First-principles data

| crystal | space group | case | theory | remark | formation energy [eV] |
|---|---|---|---|---|---|
| LiCO2 | P21/c | neutral O vacancy (site 2 of 2), 32-atom cell, from the pure elements | optB86b-vdW | doubtful: it includes the strain energy of another functional's geometry | 5.3 |
| In2Al3PAs4 | R3m | neutral Al vacancy (next to 3 As and 1 P), 40-atom cell, from the pure elements | r²SCAN+D3(BJ) | - | 4.3 |
| H₆LiRb₂Rh | P-3m1 | neutral Rh monovacancy (V(Rh)), 60 atoms per supercell, pure elements as reference | r²SCAN+rVV10 | - | 9.5 |
| ordered Sn₀.₁Ge₀.₂Si₀.₇ | Imm2 | neutral Ge monovacancy (V(Ge)) (next to 2 Si and 2 Sn), 50 atoms per supercell, pure elements as reference | DFT-HSE06 | doubtful: it includes the strain energy of another functional's geometry | 2.2 |
| As₂BiLa₄Te | P2/m | neutral Bi monovacancy (V(Bi)), 32 atoms per supercell, pure elements as reference | DFT (LDA) | doubtful: it includes the strain energy of another functional's geometry | 3.1 |
| O₉ScSr₃Ta₂ | P-3m1 | neutral Sc on the Sr site (Sc(Sr)) (site 1 of 2), 30 atoms per supercell, pure elements as reference | r²SCAN+SOC | doubtful: it includes the strain energy of another functional's geometry | 3.4 |
| MgScZr₂ | Pmm2 | neutral Mg on the Sc site (Mg(Sc)), 32 atoms per supercell, pure elements as reference | MACE-MPA-0 (machine-learned potential) | - | 0.1 |
| Ag₇SrZn₅ | C2 | neutral Ag self-interstitial (Agᵢ), 26 atoms per supercell, pure elements as reference | SOGGA | doubtful: it includes the strain energy of another functional's geometry | 1.2 |
| Y2IrIn | P4/mmm | neutral Ir vacancy, 32-atom cell, from the pure elements | r²SCAN+SOC | doubtful: it includes the strain energy of another functional's geometry | 1.1 |
| PdSnTe₄ | P2/m | neutral Sn self-interstitial (Snᵢ), 24 atoms per supercell, pure elements as reference | MS0 | doubtful: it includes the strain energy of another functional's geometry | 0.7 |
| strontium pyrovanadate (Sr₂V₂O₇) | P-1 | neutral Sr self-interstitial (Srᵢ), 44 atoms per supercell, pure elements as reference | DFT-PBEsol | - | -0.3 |
| La2NiTiO6 | R-3 | neutral Li interstitial, 30-atom cell, from the pure elements | DFT-PBEsol | not the ground state | 1.3 |
| OPRuY | P4/nmm | neutral Ru on the Y site (Ru(Y)), 32 atoms per supercell, pure elements as reference | MACE-MPA-0 (machine-learned potential) | - | 8.2 |
| Cu₇LaO₁₂ | Im-3 | neutral La on the Cu site (La(Cu)) (4-fold site), 40 atoms per supercell, pure elements as reference | BEEF-vdW | doubtful: it includes the strain energy of another functional's geometry | -4.8 |
| AlMgScY | F-43m | neutral Y on the Al site (Y(Al)), 32 atoms per supercell, pure elements as reference | DFT-HSE06 | doubtful: it includes the strain energy of another functional's geometry | 2.7 |
| Ti2WIn | P4/mmm | neutral W-on-In antisite, 32-atom cell, from the pure elements | DFT-PBEsol | - | 1.4 |
| MnAuZn2 | I-4m2 | neutral Mn-on-Zn antisite (site 2 of 2), 32-atom cell, from the pure elements | PET-OMat-S (machine-learned potential) | - | 0.5 |
| MgPbSe₆Sn₄ | P2/m | neutral Se monovacancy (V(Se)) (site 3 of 4), 24 atoms per supercell, pure elements as reference | DFT-r2SCAN | - | 2.3 |
| ordered ZnS₀.₂₅Te₀.₇₅ | R3m | neutral Zn on the Te site (Zn(Te)) (site 3 of 3), 32 atoms per supercell, pure elements as reference | r²SCAN+SOC | doubtful: it includes the strain energy of another functional's geometry | 3.7 |
| Pb7STe6 | P-1 | neutral Pb vacancy (site 2 of 4), 28-atom cell, from the pure elements | r²SCAN+rVV10 | - | 2.3 |
| HfIn₂Pt₄Sc | P-6m2 | neutral Hf monovacancy (V(Hf)), 32 atoms per supercell, pure elements as reference | DFT-r2SCAN | - | 3.9 |
| Ge₆Ir₇Ti₄ | Im-3m | neutral Ge on the Ir site (Ge(Ir)) (6-fold site), 34 atoms per supercell, pure elements as reference | DFT (LDA) | doubtful: it includes the strain energy of another functional's geometry | 4.3 |
| AuCu₄Zr | F-43m | neutral Cu on the Au site (Cu(Au)), 24 atoms per supercell, pure elements as reference | r²SCAN+SOC | - | 1.0 |
| Al₂Ga₂NP₃ | P1 | neutral Ga monovacancy (V(Ga)) (next to 1 N), 32 atoms per supercell, pure elements as reference | WC | doubtful: it includes the strain energy of another functional's geometry | 3.1 |